When Al1 As1 Ga1 Sb1 in Cmmm is calculated with PET-OMAD-S (machine-learned potential), the G_Hill is 19.37 GPa, the Hill-averaged Young's modulus is 51.60 GPa, the highest zone-center phonon frequency of the computed cell is 352.6 cm⁻¹, the mixing energy relative to Al2SbAs and Ga2SbAs in the Cmmm structure is 7.168 meV atom⁻¹, the Poisson's ratio (Voigt–Reuss–Hill average) is 0.332 and the empirically predicted hardness H_V is 2.925 GPa.
When the V_As^× defect in As1 Sc1 Sr1 in P4/nmm (48 atoms/cell) is calculated with DFT (PBEsol), the DOS near E_F (about ±0.4 eV) is 0.974 states/eV per atom.